Calculated properties

At the r2SCAN+U+rVV10 level, rhombohedral KLi₂VCl₆ in R-3, no. 148 shows a calculated VBM–CBM gap of 1.51 eV.

According to r²SCAN, tetragonal Y₅Si₃ in I4/mcm, no. 140 has a magnetic moment per atom of 0.09 μB per atom.